Task: estimate the r2SCAN shifted to the HSE06 gap result for trigonal PbAc3Ga5O14 (space group P321).
Answer: onset of direct absorption at 1 per μm 4.12 eV, calculated onset above band gap 0.07 eV, onset of direct absorption at 10 per μm 4.60 eV, direct absorption at 589 nm 0.00 per μm and efficiency of an ideal solar cell 0.5 μm thick by direct absorption 0.0 %

Q: What does r2SCAN meta-GGA give for tetragonal Ti4FeIr3 (space group I4/mmm)?
A: The states at Fermi level with spin-orbit coupling is 0.49 per eV per atom and the cohesive energy with spin-orbit coupling is 6.08 eV/atom.